1. Mn$_{2}$YO$_{6}$ [P-31m, no. 162]: TPSS net magnetic moment μ 0.56 Bohr magnetons per atom